compound & symmetry & functional & ΔEf [eV atom⁻¹] \\
\hline
Hf3NbSi4As4 & No. 51 & DFT (r2SCAN) & -0.72 \\
CsSb4O6Cl & No. 191 & DFT (r2SCAN) & -1.49 \\